W in an interstitial position in gallium(III) nitride (GaN) (charge +2, spin 1, about Cs symmetry, nucleus: Ga with 3 N at 1.87 to 2.09 Å, 1 W at 2.38 Å and 5 Ga at 2.45 to 2.72 Å, part of the defect, 2.38 Å from the atom with the most spin) was studied in DD-PBE0 on HSE06 geometries (remark: the isotropic part lacks core polarization), where its A_iso(⁶⁹Ga) equals -256 MHz and its axial hyperfine coupling constant b of ⁶⁹Ga (with A∥ = a + 2b) equals -5.70 MHz. Within HSE06, a F-for-O substitution next to a Li-for-Ga substitution in β-gallia (C2/m, no. 12) (charge +2, spin 3/2, on the Ga site with 4 O at a mean 1.84 Å and the O site with 4 Ga at a mean 2.01 Å, about Cs symmetry, nucleus: Ga with 4 O at 1.82 to 1.89 Å, 3.55 Å from the atom with the most spin, mean of 2 alike) (remark: the ground state is unsure; the isotropic part lacks core polarization) is found to have an A_iso(⁶⁹Ga) of -25.7 MHz and an axial hyperfine coupling constant b of ⁶⁹Ga (with A∥ = a + 2b) of 0.40 MHz. Within PBEsol on HSE06 geometries, O on As's site next to Sn on Ga's site in zinc-blende GaAs (F-43m) (charge +1, spin 1/2, about C3v symmetry, nucleus: Ga with 4 As at 2.45 to 2.46 Å, 8.11 Å from the atom with the most spin, mean of 3 alike) (remark: this charge is never the stable one; the isotropic part lacks core polarization) is found to have an A_iso(⁶⁹Ga) of 12.3 MHz and an axial hyperfine coupling constant b of ⁶⁹Ga (with A∥ = a + 2b) of 1.73 MHz.